Formula; System; Method; Remark; log10 of the backward rate constant in s⁻¹, including ZPE correction, at 125 °C; log10 of the backward rate constant in s⁻¹, including ZPE correction, at 400 °C
a Si dangling bond (backed by three Si) near the interface of SiO2 on Si(001); 0.7 Å into the Si from interface 2, total charge 0, reaction: Si-H → bare Si + H in a nearby bond; RPBE + transition-state theory with a kT/h prefactor; "one path at one site in one model; the products have a lower arrangement; the same calculation in HSE06 missed its lab check"; 10.8; 11.9